Zn₂Cd₃MgTe₅Se in Cm, No. 8 by HSE -> computed band gap 1.56 eV
MoVSe2Te2 in Pm by HSE -> computed band gap 0.00 eV
CdZn5Se4TeS in P3 by WC -> computed band gap 1.20 eV
SnPbSr₂O₆ in P2₁/c, No. 14, (010) surface plane, d_slab = 11.8 Å by HISS -> computed band gap 2.70 eV
Ti3Pt2NiGe3 in P3m1 by N12-SX -> computed band gap 1.26 eV
B₂PAs in I-42d, No. 122, (110) surface plane, d_slab = 9.8 Å by r²SCAN -> computed band gap 0.73 eV
BiAuSr in F-43m, No. 216, (110) surface plane, d_slab = 7.5 Å by BEEF-vdW -> computed band gap 0.28 eV
MnMoV₂ in F-43m, No. 216 by GGA-PBEsol -> computed band gap 0.00 eV
NiRbBr₃ in P6₃/mmc, No. 194, (11-20) surface plane, d_slab = 10.9 Å by HSE (remark: not the ground state) -> computed band gap 2.94 eV
Y₂SiS in I4₁/amd, No. 141, (001) surface plane, d_slab = 11.3 Å by GGA-PBEsol -> computed band gap 0.00 eV
RhSbO₄ in I4₁md, No. 109, (110) surface plane, d_slab = 11.6 Å by HSE -> computed band gap 2.21 eV
AgCaSr in C2/m, No. 12, (110) surface plane, d_slab = 4.0 Å by HSE -> computed band gap 0.00 eV
Ga₂Sc₃N₅, film with its surfaces parallel to the (001) planes, film thickness ~8 Å, {110}-oriented with respect to the parent cubic axes, As in place of the outermost N by r²SCAN -> computed band gap 0.00 eV
NiIr₂Ru₃ in P3m1, No. 156, (11-20) surface plane, d_slab = 5.4 Å by HSE -> computed band gap 0.00 eV
Hg₃STe₂ in Imm2, No. 44, (010) surface plane, d_slab = 13.4 Å by HSE -> computed band gap 0.80 eV
IrNa₂O₄ in C2/m, No. 12, (001) surface plane, d_slab = 15.7 Å by vdW-DF-cx -> computed band gap 0.00 eV